First-principles data

Compound & Symmetry & Method & Remark & net spin moment [Bohr magnetons per atom] \\
\hline
tetrafluorosilane & I$\bar{4}$3m, cubic & r²SCAN & - & 0.0 \\
Fe$_5$Ge & P$\bar{3}$m1, trigonal & r²SCAN & - & 2.1 \\
nickel(II) orthosilicate & Fd$\bar{3}$m, cubic & r2SCAN+U & - & 0.0 \\
In$_3$AgAs$_2$S$_2$ & P$\bar{4}$m2, tetragonal & r2SCAN+rVV10 & - & 0.0 \\
FeRh3Al4 & Im-3m & r²SCAN & the magnetic order is undecided & 0.0 \\
Ni$_4$Cu$_3$BiO$_{12}$ & Im$\bar{3}$, cubic & r²SCAN & - & 0.2 \\
In$_4$Sb$_3$P & Pmm2, orthorhombic & HSE06 & - & 0.0 \\
GdHg3 & P63/mmc & PBEsol & the magnetic order is undecided & 1.8 \\
CaHgZn2S4 & I-42m & r²SCAN & - & 0.0 \\
Mn$_2$TaB$_4$ & Immm, orthorhombic & r²SCAN & - & 0.7 \\
CrScGe$_2$ & Pbam, orthorhombic & r²SCAN & - & 0.0 \\
Ni$_7$Mn & Fm$\bar{3}$m, cubic & r²SCAN & - & 1.1 \\